{"formula": "YSb4Te2", "sg": "R-3m", "xc": "r2SCAN+D4", "density [g/cm³]": 6.15, "energy above competing phases [meV/atom]": 50, "states at Fermi level [per eV per atom]": 0.37}
{"formula": "Y2CuAl", "sg": "Amm2", "xc": "DFT (r2SCAN)", "density [g/cm³]": 4.77, "energy above competing phases [meV/atom]": 58, "cohesive energy [eV/atom]": 4.25, "states at Fermi level [per eV per atom]": 0.87}
{"formula": "Ti3O", "sg": "Cmmm", "xc": "DFT (r2SCAN)", "density [g/cm³]": 4.96, "energy above competing phases [meV/atom]": -22, "cohesive energy [eV/atom]": 5.75, "states at Fermi level [per eV per atom]": 0.51}
{"formula": "Cu24Al7Sn", "sg": "I4/mmm", "xc": "DFT (r2SCAN)", "density [g/cm³]": 7.73, "energy above competing phases [meV/atom]": 20, "cohesive energy [eV/atom]": 3.97, "states at Fermi level [per eV per atom]": 0.28}
{"formula": "BaSr11Fe8O24", "sg": "Cm", "xc": "r2SCAN+U", "density [g/cm³]": 5.22, "energy above competing phases [meV/atom]": 3}
{"formula": "Li4Ba6Sr6Ag2Sc6Hf3O24Te6", "sg": "F222", "xc": "DFT (r2SCAN)", "density [g/cm³]": 5.97, "energy above competing phases [meV/atom]": 39, "cohesive energy [eV/atom]": 5.79}
{"formula": "YWB4", "sg": "Cmmm", "xc": "r2SCAN+rVV10", "density [g/cm³]": 8.28, "cohesive energy [eV/atom]": 6.97, "states at Fermi level [per eV per atom]": 0.053}
{"formula": "MoO2", "sg": "Pbcn", "measured": "MoO2 (P21/c): density 6470 kg/m³ (298 K), cohesive energy 6.03 eV per atom (atomization enthalpy at 298 K, from measured heats, thermochemical cycle)", "xc": "DFT (r2SCAN)", "density [g/cm³]": 6.57, "cohesive energy [eV/atom]": 5.83, "states at Fermi level [per eV per atom]": 0.276}
{"formula": "Li2Sn3O7", "sg": "Pnma", "xc": "r2SCAN+rVV10", "density [g/cm³]": 5.42, "energy above competing phases [meV/atom]": 113, "cohesive energy [eV/atom]": 4.72}
{"formula": "ThGeO4", "sg": "I41/a", "measured": "density 7.98 g/cm³ (scheelite (α), directly measured density)", "xc": "DFT (r2SCAN)", "density [g/cm³]": 7.99, "energy above competing phases [meV/atom]": -8, "cohesive energy [eV/atom]": 6.55}
{"formula": "NiRe2O6", "sg": "P4_2/mnm", "xc": "DFT (r2SCAN)", "density [g/cm³]": 9.45, "energy above competing phases [meV/atom]": 29, "cohesive energy [eV/atom]": 5.66, "states at Fermi level [per eV per atom]": 0.25}
{"formula": "CsCuZrSe3", "sg": "Cmcm", "xc": "DFT (r2SCAN)", "density [g/cm³]": 5.36, "energy above competing phases [meV/atom]": -76, "cohesive energy [eV/atom]": 4.32}
{"formula": "Co3B (tricobalt boride)", "sg": "Pnma", "measured": "density 8.131 g/cm³ (X-ray)", "xc": "DFT (r2SCAN)", "density [g/cm³]": 8.43, "energy above competing phases [meV/atom]": 36, "cohesive energy [eV/atom]": 5.20, "states at Fermi level [per eV per atom]": 0.78}
{"formula": "Co4OsPt3", "sg": "P-6m2", "xc": "DFT (r2SCAN)", "density [g/cm³]": 15.88, "energy above competing phases [meV/atom]": 159, "cohesive energy [eV/atom]": 5.47, "states at Fermi level [per eV per atom]": 0.65}
{"formula": "LiNiSb", "sg": "F-43m", "xc": "r2SCAN+rVV10", "density [g/cm³]": 6.24, "energy above competing phases [meV/atom]": 99, "cohesive energy [eV/atom]": 3.45, "states at Fermi level [per eV per atom]": 0.53}
{"formula": "tetragonal lanthanum orthovanadate", "xc": "DFT (r2SCAN)", "density [g/cm³]": 4.62, "energy above competing phases [meV/atom]": -172, "cohesive energy [eV/atom]": 6.61}